Calculated properties

SrPbSe<sub>2</sub> [No. 166], (11-20)-oriented surface, 8.7 Å film / hybrid DFT (HSE06) / surface energy 0.47 J/m²
Co2Ni3As2, (010) film, about 11 Å thick (on the ordered crystal's own axes), with Fe for the outermost Co / DFT-PBEsol / work function 4.16 eV
PtS<sub>2</sub> (platinum disulfide), neutral V<sub>S</sub> in a sheet, 36-atom cell / DFT (r2SCAN) (remark: doubtful) / electron affinity 5.07 eV
WReTe4 [P-1], sheet, 1 layer / HSE06+D3(BJ) / calculated band gap 0.00 eV